Computed values

r2SCAN on HSE06 geometries predicts that a C_N-C_B pair in hexagonal boron nitride (at the measured lattice, charge +1, spin 1/2, about C2v symmetry, nucleus: N with 3 B at 1.43 to 1.46 Å, 4.28 Å from the atom with the most spin) (remark: in a test radical the isotropic part was over 25% off the all-electron value) has a ¹⁴N Fermi contact hyperfine constant of 1.83 MHz and a ¹⁴N anisotropic hyperfine constant b (A∥ = a + 2b) of 1.49 MHz. DD-PBE0 on HSE06 geometries predicts that a Ca_Al-Be_Al pair in w-aluminum nitride (charge -1, spin 1/2, about C1 symmetry, nucleus: N with 1 Be at 1.79 Å, 2 Al at 1.90 to 1.92 Å and 1 Ca at 2.21 Å, with the most spin) has a ¹⁴N Fermi contact hyperfine constant of 27.4 MHz, a ¹⁴N anisotropic hyperfine constant b (A∥ = a + 2b) of 35.6 MHz, a ¹⁴N nuclear quadrupole coupling constant of 4.99 MHz and a Voronoi atomic spin population ρ of 0.749 electrons. DD-PBE0 on HSE06 geometries gives interstitial Ag in wurtzite GaN (space group P63mc) (charge +2, spin 1/2, about Cs symmetry, nucleus: N with 4 Ga at 1.94 to 1.95 Å, 2.76 Å from the atom with the most spin) a ¹⁴N Fermi contact hyperfine constant of 6.77 MHz, a ¹⁴N anisotropic hyperfine constant b (A∥ = a + 2b) of 3.29 MHz, a ¹⁴N nuclear quadrupole coupling constant of 0.25 MHz and a Voronoi atomic spin population ρ of 0.060 electrons.